compound	symmetry	functional	remark	ΔH<sub>f</sub> [eV/atom]
NbO<sub>4</sub>Sb	Cmmm	DFT-r2SCAN	doubtful: it includes the strain energy of another functional's geometry	-2.1
AlRu<sub>2</sub>Ti	P4/mmm	SevenNet-l3i5 (machine-learned potential)	-	-0.8
CSn	P6<sub>3</sub>mc	PET-OMAD-S (machine-learned potential)	-	0.8
FePt2Ni	P4/mmm	DFT-r2SCAN	not the ground state	-0.3
ordered Sn<sub>0.25</sub>Si<sub>0.75</sub>O<sub>2</sub>	Immm	MACE-MPA-0+D3(BJ) (machine-learned potential)	-	-2.5
As<sub>2</sub>AuCuFe<sub>2</sub>	P-4m2	MACE-MPA-0 (machine-learned potential)	-	0.2
W3NbS8	P-6m2	DFT-PBE	doubtful: it includes the strain energy of another functional's geometry	-0.9
Hg2PBr	R3m	DFT-PBEsol	-	-0.1
CrSn7Ge2O20	C2/m	PBE+U	-	-2.1
AlInN<sub>7</sub>Sc<sub>5</sub>	Cm	revTPSS	doubtful: it includes the strain energy of another functional's geometry	-1.5
ordered In<sub>0.5</sub>Ga<sub>0.5</sub>Te	I222	DFT (LDA)	doubtful: it includes the strain energy of another functional's geometry	-0.2
GeN<sub>2</sub>Zn	Ima2	MS2	doubtful: it includes the strain energy of another functional's geometry	0.3
N<sub>5</sub>Ta<sub>3</sub>Zr<sub>2</sub>	R-3m	PET-OMat-S (machine-learned potential)	-	-1.3
CoNiSn	P3m1	DFT (LDA)	doubtful: it includes the strain energy of another functional's geometry	-0.1
HfO<sub>6</sub>SnSr<sub>2</sub>	P4/mcc	DFT-r2SCAN	-	-3.1
CdLa<sub>2</sub>Pb	Amm2	DFT-PBE	-	-0.4